Calculated properties

MgHgSi2As4 (I-4)
functional: PET-OMat-S (machine-learned potential)
formation energy: -0.14 eV/atom

Y2PdCdAl4 (Amm2)
functional: OFR2
remark: doubtful: it includes the strain energy of another functional's geometry
formation energy: -0.56 eV/atom

monoclinic MgHg₂TeSSe (P2₁)
functional: r²SCAN
formation energy: -0.60 eV/atom

tetragonal Ca₂Sc₂O₅ (P4/mmm)
functional: BLYP
formation energy: -3.29 eV/atom

orthorhombic Ag₃CuAu₂Sn₂ (Amm2)
functional: MS-PBEl
remark: doubtful: it includes the strain energy of another functional's geometry
formation energy: -0.05 eV/atom

trigonal In₆P₅Sb (P3m1)
functional: MS-B86bl
formation energy: -0.16 eV/atom

tetragonal CuIn₄AlSe₈ (P-42m)
functional: PET-OMAD-S (machine-learned potential)
formation energy: -0.52 eV/atom

triclinic InGaBi₂O₈ (P-1)
functional: optB86b-vdW
remark: doubtful: it includes the strain energy of another functional's geometry
formation energy: -1.33 eV/atom

hexagonal ZrPt₃Si₂ (P6/mmm)
functional: BEEF-vdW
formation energy: -0.55 eV/atom

SnPbGe7Si (Cm)
functional: HSE
formation energy: 0.10 eV/atom

tetragonal CsNa₂SbSe₄ (I-42m)
functional: r²SCAN
formation energy: -0.95 eV/atom

Mo2CrS2Se4 (P3m1)
functional: DFT-LDA
remark: not the ground state; doubtful
formation energy: -0.77 eV/atom

tetragonal HfTiHg (P4/nmm)
functional: MS2
remark: doubtful: it includes the strain energy of another functional's geometry
formation energy: -0.06 eV/atom

CsRb2Au3 (P4/mmm)
functional: r²SCAN
formation energy: -0.33 eV/atom

tetragonal CsNaZnS₂ (I-4m2)
functional: HSE
formation energy: -1.05 eV/atom

orthorhombic BiTaO₄ (Cmc2₁)
functional: vdW-DF
formation energy: -2.41 eV/atom